| formula | symmetry | system | theory | remark | highest-frequency Γ mode without LO–TO splitting [1/cm] |
|---|---|---|---|---|---|
| VS | Pnma | -1% biaxial strain in the (001) plane | CHGNet 0.3.0 (machine-learned potential) | without LO-TO splitting | 441 |
| MgO2 (magnesium peroxide) | Pa-3, no. 205 | under biaxial strain of -4.5% in the (001) plane, other dimensions fixed | HSE06 hybrid DFT | without LO-TO splitting | 1033 |
| GeSe2O6 | P2_1/c, no. 14 | under biaxial strain of +1% in the (100) plane, other dimensions fixed | r2SCAN meta-GGA | without LO-TO splitting | 857 |
| IrBaGe2 | R-3m, no. 166 | - | r2SCAN meta-GGA | without LO-TO splitting | 191 |